DFT-r2SCAN predicts that an O atom (bonded to 4 In; 2.95 Å from the defect) at interstitial H (charge -1; as a hydroxyl; nearest metals Zn at 2.5 Å, In at 2.6 Å, In at 2.6 Å, In at 2.7 Å and In at 3.1 Å) in amorphous In-Zn oxide (In:Zn = 5:1) (remark: not checked against measurements; a learned potential made the glass; it may ionize in a larger cell; metals trap two of the electrons, and in HSE06 such forms are almost never as stable as charge +1; includes a lasting rearrangement of the glass; without the cell's charged background, about 0.2 eV higher per unit of positive charge; with the core hole its sign may differ) has an O 1s binding energy shift in the initial-state approximation, relative to the O mean in the pristine film of 0.09 eV and an initial-state ΔBE(O 1s) vs. the same atom without the defect of -0.12 eV. DFT-r2SCAN gives an O atom (bonded to 1 In and 3 Zn; 2.62 Å from the defect) at an O vacancy holding one H (charge +1; as H on metal; the missing O was bonded to 1 In and 3 Zn; nearest metals In at 1.8 Å, Zn at 2.1 Å, Zn at 2.2 Å, Zn at 2.2 Å and In at 3.3 Å) in non-crystalline In-Zn oxide of metal composition In:Zn = 1:3 (remark: not checked against measurements; a learned potential made the glass; without the cell's charged background, about 0.2 eV higher per unit of positive charge; with the core hole its sign may differ) an O 1s binding energy shift in the initial-state approximation, relative to the O mean in the pristine film of 0.00 eV and an initial-state ΔBE(O 1s) vs. the same atom without the defect of -0.43 eV. DFT-r2SCAN predicts that an O atom (bonded to 1 In and 3 Zn; 3.60 Å from the defect) at interstitial H (charge +1; as a hydroxyl; nearest metals In at 2.6 Å, In at 2.7 Å, In at 2.8 Å, Zn at 3.0 Å and In at 3.1 Å) in non-crystalline In-Zn oxide of metal composition In:Zn = 1:1 (remark: not checked against measurements; a learned potential made the glass; without the cell's charged background, about 0.2 eV higher per unit of positive charge; with the core hole its sign may differ) has an O 1s binding energy shift in the initial-state approximation, relative to the O mean in the pristine film of 0.24 eV and an initial-state ΔBE(O 1s) vs. the same atom without the defect of -0.09 eV. DFT-r2SCAN gives an O atom (bonded to 2 In and 1 Zn; 2.80 Å from the defect) at an O vacancy (charge +2; the missing O was bonded to 2 In, 1 Ga and 1 Zn; nearest metals Ga at 1.6 Å, Zn at 2.1 Å, In at 2.6 Å, In at 2.8 Å and Zn at 3.4 Å) in amorphous In-Ga-Zn oxide (In:Ga:Zn = 2:1:2) (remark: not checked against measurements; a learned potential made the glass; without the cell's charged background, about 0.2 eV higher per unit of positive charge; with the core hole its sign may differ) an O 1s binding energy shift in the initial-state approximation, relative to the O mean in the pristine film of -0.34 eV and an initial-state ΔBE(O 1s) vs. the same atom without the defect of 0.34 eV. DFT-r2SCAN predicts that an O atom (bonded to 1 In and 3 Ga; 2.68 Å from the defect) at interstitial H (charge -1; as a hydroxyl; nearest metals Ga at 2.4 Å, Ga at 2.4 Å, Ga at 2.5 Å, Ga at 2.7 Å and In at 2.9 Å) in non-crystalline In-Ga oxide of metal composition In:Ga = 1:2 (remark: not checked against measurements; a learned potential made the glass; metals trap two of the electrons, and in HSE06 such forms are almost never as stable as charge +1; includes a lasting rearrangement of the glass; without the cell's charged background, about 0.2 eV higher per unit of positive charge; with the core hole its sign may differ) has an O 1s binding energy shift in the initial-state approximation, relative to the O mean in the pristine film of 0.19 eV and an initial-state ΔBE(O 1s) vs. the same atom without the defect of 0.25 eV. DFT-r2SCAN predicts that an O atom (bonded to 2 In and 2 Zn; 3.39 Å from the defect) at two interstitial H from a split H2 (charge 0; as one H on metal and a hydroxyl; the metals nearest to either H are Zn at 1.6 Å, Zn at 2.4 Å, In at 2.5 Å, Zn at 2.6 Å and In at 2.7 Å) in amorphous In-Zn oxide (In:Zn = 2:1) (remark: not checked against measurements; a learned potential made the glass; with the core hole its sign may differ) has an O 1s binding energy shift in the initial-state approximation, relative to the O mean in the pristine film of -0.21 eV and an initial-state ΔBE(O 1s) vs. the same atom without the defect of -0.10 eV. DFT-r2SCAN gives an O atom (bonded to 3 Ga; 2.70 Å from the defect) at an O vacancy (charge 0; the missing O was bonded to 3 Ga; nearest metals Ga at 1.6 Å, Ga at 1.7 Å, Ga at 1.8 Å, Ga at 3.2 Å and Ga at 3.4 Å) in amorphous form of Ga2O3 (remark: not checked against measurements; a learned potential made the glass; with the core hole its sign may differ) an O 1s binding energy shift in the initial-state approximation, relative to the O mean in the pristine film of -0.14 eV and an initial-state ΔBE(O 1s) vs. the same atom without the defect of -0.02 eV. DFT-r2SCAN gives an O atom (bonded to 2 Ga and 2 Zn; to 2 Ga and 1 Zn without the defect; 2.37 Å from the defect) at interstitial H (charge -1; as a hydroxyl; nearest metals In at 2.3 Å, Ga at 2.5 Å, Ga at 2.6 Å, Ga at 2.7 Å and Zn at 3.0 Å) in amorphous indium gallium zinc oxide with an atomic ratio of In:Ga:Zn = 2:3:1 (remark: not checked against measurements; a learned potential made the glass; metals trap two of the electrons, and in HSE06 such forms are almost never as stable as charge +1; includes a lasting rearrangement of the glass; without the cell's charged background, about 0.2 eV higher per unit of positive charge; with the core hole its sign may differ) an O 1s binding energy shift in the initial-state approximation, relative to the O mean in the pristine film of 0.05 eV and an initial-state ΔBE(O 1s) vs. the same atom without the defect of 0.11 eV.